DFT results

crystal & symmetry & theory & remark & mass per unit volume [g/cc] & average nearest-neighbour interatomic distance [angstrom] & lattice parameter along the a axis [angstrom] & unit-cell parameter b [angstrom] & unit-cell edge length c [angstrom] & β (conventional cell) [degrees] \\
\hline
MgCdCo₄O₆ & Cm, monoclinic & GGA-PBE & not the ground state & 5.120 & 1.993 & 5.730 & 9.956 & 5.327 & 90.05 \\